Computed values

Q: What does LAK on r2SCAN geometries give for an O atom (bonded to 1 In, 1 Ga and 1 Zn; 2.85 Å from the defect) at an O vacancy holding one H (charge -1; as H on metal; the missing O was bonded to 1 In, 1 Ga and 1 Zn; nearest metals In at 1.7 Å, Zn at 1.8 Å, Ga at 2.3 Å, In at 3.7 Å and In at 4.2 Å) in low-density amorphous InGaZnO4 (4.75 g/cm³) (remark: such values missed their lab check; a learned potential made the glass; metals trap two of the electrons, and in HSE06 such forms are almost never as stable as charge +1)?
A: The ¹⁷O QCC (C_Q) is 3.64 MHz.